First-principles data

When SiH2I2 adsorbed on a full inhibitor layer of butanethiol (bound by BuSH → C4H9S* + ½ H2; 6.1 per nm²), less one molecule per cell, on W(110) (clean surface) (1.48 nm² surface unit cell, gas-phase pressure of 10 Pa) is calculated with transition-state theory on rev-vdW-DF2//r2SCAN+rVV10 (remark: not checked against measurements; the reference layer relaxed to a lower form; with estimated vibrations), the log10 of the equilibrium fractional coverage by the intact molecule, ignoring reactions (400 °C) is -11.0.
We ran transition-state theory on optB88-vdW//r2SCAN+rVV10 on tetraisopropoxohafnium adsorbed on a full inhibitor layer of (dimethylamino)trimethylsilane (bound by SiMe3(NMe2) + H* → SiC3H9* + C2H7N; 2.5 per nm²), less one molecule per cell, on a-HfO₂ (6.7 OH/nm²) (1.19 nm² surface unit cell, gas-phase pressure of 10 Pa) (remark: not checked against measurements; one patch of a glass that a learned potential made; with estimated vibrations) and found that its log10 of the equilibrium fractional coverage by the intact molecule, ignoring reactions (250 °C) is -1.6.
We ran transition-state theory on rev-vdW-DF2//r2SCAN+rVV10 on HfCl4 adsorbed on a full inhibitor layer of butylsilane (bound by SiH3(nBu) → SiC4H10* + H2; 6.3 per nm²), less one molecule per cell, on Ru(0001) (clean surface) (1.57 nm² surface unit cell, gas-phase pressure of 10 Pa) (remark: not checked against measurements; the reference layer relaxed to a lower form; with estimated vibrations) and found that its log10 of the equilibrium fractional coverage by the intact molecule, ignoring reactions (250 °C) is -10.1.
When tris(tert-butoxy)(hydroxy)silane adsorbed on a full inhibitor layer of (dimethylamino)trimethylsilane (bound by SiMe3(NMe2) + H* → SiC3H9* + C2H7N; 2.8 per nm²), less one molecule per cell, on a-SiO₂ (4.1 OH/nm²) (1.45 nm² surface unit cell, gas-phase pressure of 10 Pa) is calculated with transition-state theory on HSE06-D3(BJ)//r2SCAN+rVV10 (remark: not checked against measurements; one patch of a glass that a learned potential made; the slab has a lower form; with estimated vibrations), the log10 of the equilibrium fractional coverage by the intact molecule, ignoring reactions (250 °C) is -6.9.
We ran transition-state theory on ωB97M-V//r2SCAN+rVV10 on H2 adsorbed on amorphous WO3 with 4.1 OH per nm² (a model of tungsten's native oxide), carrying the product of MoO2(acac)2 → MoO2(acac)* + acac* (1.46 nm² surface unit cell, gas-phase pressure of 10 Pa) (remark: not checked against measurements; one patch of a glass that a learned potential made; the precursor's own reaction is doubtful) and found that its log10 of the equilibrium fractional coverage by the intact molecule, ignoring reactions (250 °C) is -7.5.
When Mo(CO)6 adsorbed on a full inhibitor layer of N,N-dimethylaniline (bound by PhNMe2 → C8H10N* + ½ H2; 2.0 per nm²), less one molecule per cell, on Mo(110) (clean surface) (1.54 nm² surface unit cell, gas-phase pressure of 10 Pa) is calculated with transition-state theory on r2SCAN+rVV10 (remark: not checked against measurements; the adsorbed molecule has taken so much charge that it has all but reacted; with estimated vibrations), the log10 of the equilibrium fractional coverage by the intact molecule, ignoring reactions (250 °C) is 0.0.
When isopropoxodimethylaluminium adsorbed on a full inhibitor layer of acetylacetone (enol) (bound by Hacac → C5H7O2* + ½ H2; 2.7 per nm²) on Cu(111) (clean surface) (1.48 nm² surface unit cell, gas-phase pressure of 10 Pa) is calculated with transition-state theory on r2SCAN+rVV10 (remark: not checked against measurements; the inhibitors move aside, over an unknown barrier; with estimated vibrations), the log10 of the equilibrium fractional coverage by the intact molecule, ignoring reactions (250 °C) is -2.4.
We ran transition-state theory on r2SCAN+rVV10 on Mo(CO)6 adsorbed on a full inhibitor layer of 1,3-dimethylimidazol-2-ylidene (bound by IMe → C5H7N2* + ½ H2; 3.4 per nm²) on clean TiN (100) facet (1.78 nm² surface unit cell, gas-phase pressure of 10 Pa) (remark: not checked against measurements; its electronic state is in doubt; the adsorbed precursor is ionized, so this holds only at about one per cell; with estimated vibrations) and found that its log10 of the equilibrium fractional coverage by the intact molecule, ignoring reactions (250 °C) is -5.2.
When (cyclopentadienyl)indium adsorbed on a full inhibitor layer of aniline (bound by aniline + OH* → C6H6N* + H2O; 4.5 per nm²) on a-Al₂O₃ (7.2 OH/nm²) (1.11 nm² surface unit cell, gas-phase pressure of 10 Pa) is calculated with transition-state theory on rev-vdW-DF2//r2SCAN+rVV10 (remark: not checked against measurements; one patch of a glass that a learned potential made; the slab has a lower form; with estimated vibrations), the log10 of the equilibrium fractional coverage by the intact molecule, ignoring reactions (250 °C) is -10.1.
We ran transition-state theory on rev-vdW-DF2//r2SCAN+rVV10 on HfCl4 adsorbed on a full inhibitor layer of (dimethylamino)trimethylsilane (bound by SiMe3(NMe2) → SiC4H12N* + CH3*; 1.1 per nm²) on bare WC(0001), ending in W (0.88 nm² cell, gas at 10 Pa) (remark: not checked against measurements; with estimated vibrations) and found that its log10 of the equilibrium fractional coverage by the intact molecule, ignoring reactions (250 °C) is 0.0.
We ran transition-state theory on r2SCAN+rVV10 on H2O adsorbed on a full inhibitor layer of butanethiol (bound by BuSH → C4H9S* + H*; 5.1 per nm²) on clean TiSi₂(001) with the C54 structure (1.57 nm² surface unit cell, gas-phase pressure of 10 Pa) (remark: this method missed its lab check on layers' densities and losses; the slab has a lower form) and found that its log10 of the equilibrium fractional coverage by the intact molecule, ignoring reactions (250 °C) is -9.1.
We ran transition-state theory on rev-vdW-DF2//r2SCAN+rVV10 on tricarbonyl(cycloheptatriene)molybdenum adsorbed on hydroxylated monoclinic ZrO2(-111), with 4.5 bridging OH per nm² (1.33 nm² cell, gas at 10 Pa) (remark: not checked against measurements; a lower, reacted state exists; includes a rearrangement of the surface) and found that its log10 of the equilibrium fractional coverage by the intact molecule, ignoring reactions (250 °C) is -7.2.
When MoCl5 adsorbed on a full inhibitor layer of aniline (bound by aniline → C6H6N* + ½ H2; 2.4 per nm²) on Ta(110) (clean surface) (1.23 nm² surface unit cell, gas-phase pressure of 10 Pa) is calculated with transition-state theory on rev-vdW-DF2//r2SCAN+rVV10 (remark: not checked against measurements; the adsorbed precursor is ionized, so this holds only at about one per cell; with estimated vibrations), the log10 of the equilibrium fractional coverage by the intact molecule, ignoring reactions (400 °C) is 0.0.
When tricarbonyl(trimethylenemethane)ruthenium adsorbed on a full inhibitor layer of pinacolborane (bound by HBpin + H* → BC6H12O2* + H2; 1.7 per nm²), less one molecule per cell, on amorphous Si₃N₄ with 4.3×10¹⁴ cm⁻² NH₂ and 4.3×10¹⁴ cm⁻² NH (1.16 nm² surface unit cell, gas-phase pressure of 10 Pa) is calculated with transition-state theory on r2SCAN+rVV10 (remark: not checked against measurements; one patch of a glass that a learned potential made; the slab has a lower form; with estimated vibrations), the log10 of the equilibrium fractional coverage by the intact molecule, ignoring reactions (250 °C) is -6.8.
We ran transition-state theory on HSE06-D3(BJ)//r2SCAN+rVV10 on GeCl4 adsorbed on (2×1)-reconstructed Si₀.₅Ge₀.₅(100) with each dimer atom capped by one H (1.22 nm² surface unit cell, gas-phase pressure of 10 Pa) (remark: not checked against measurements; one random arrangement of the alloy) and found that its log10 of the equilibrium fractional coverage by the intact molecule, ignoring reactions (250 °C) is -7.7.
We ran transition-state theory on rev-vdW-DF2//r2SCAN+rVV10 on MoO2Cl2 adsorbed on a full inhibitor layer of pyridine (bound by pyridine → C5H4N* + ½ H2; 4.2 per nm²) on Pt(111) (clean surface) (1.67 nm² surface unit cell, gas-phase pressure of 10 Pa) (remark: not checked against measurements; the adsorbed precursor is ionized, so this holds only at about one per cell; with estimated vibrations) and found that its log10 of the equilibrium fractional coverage by the intact molecule, ignoring reactions (400 °C) is -7.1.
When tricarbonyl(trimethylenemethane)ruthenium adsorbed on a full inhibitor layer of bis(dimethylamino)dimethylsilane (bound by SiMe2(NMe2)2 + H* → SiC4H12N* + C2H7N; 2.0 per nm²) on amorphous MoO3 with 4.1 OH per nm² (a model of molybdenum's native oxide) (1.46 nm² cell, gas at 10 Pa) is calculated with transition-state theory on optB88-vdW//r2SCAN+rVV10 (remark: not checked against measurements; one patch of a glass that a learned potential made; with estimated vibrations), the log10 of the equilibrium fractional coverage by the intact molecule, ignoring reactions (250 °C) is -7.2.
When MoCl5 adsorbed on a full inhibitor layer of (dimethylamino)trimethylsilane (bound by SiMe3(NMe2) + H* → SiC3H9* + C2H7N; 3.4 per nm²) on dimerized Si(100)-(2×1) slab bearing one OH per dimer along one side of the row and one H per dimer along the other (1.18 nm² surface unit cell, gas-phase pressure of 10 Pa) is calculated with transition-state theory on r2SCAN+rVV10 (remark: not checked against measurements; with estimated vibrations), the log10 of the equilibrium fractional coverage by the intact molecule, ignoring reactions (400 °C) is -8.6.